First-principles data

La2Ir2O7 in Fd-3m | r²SCANh | enthalpy of formation: -2.21 eV per atom
Ba2As2O7 in P-1 | HSE06 hybrid DFT | enthalpy of formation: -2.16 eV per atom
hexagonal LaAg35 in P-6m2 | r2SCAN meta-GGA | enthalpy of formation: 0.01 eV per atom
tetragonal CrNbO4 in I4_1md | HSE06 hybrid DFT | enthalpy of formation: -2.59 eV per atom
Ti4Pd20AgAu11In4 in P4/mmm | r2SCAN meta-GGA | enthalpy of formation: -0.44 eV per atom
cubic TiSn6O8 in F-43m | r²SCAN+rVV10 | enthalpy of formation: -1.75 eV per atom
tetragonal K2BeTiO4 in I-4 | r²SCAN+rVV10 | enthalpy of formation: -2.73 eV per atom
trigonal Ni2SbTe in P-3m1 | r2SCAN meta-GGA | enthalpy of formation: -0.20 eV per atom
tetragonal V3FePt2 in P4/mmm | r2SCAN meta-GGA | enthalpy of formation: -0.37 eV per atom
orthorhombic Y3O4F in Cmc2_1 | r2SCAN meta-GGA | enthalpy of formation: -3.94 eV per atom
Ca(N3)2 in Fddd | r2SCAN meta-GGA | enthalpy of formation: -0.20 eV per atom; vs observed: formation enthalpy = 3.5 kcal/mol, or 0.0217 eV/atom (298 K)
monoclinic Nd2GeS in C2/c | r²SCAN+rVV10 | enthalpy of formation: -1.72 eV per atom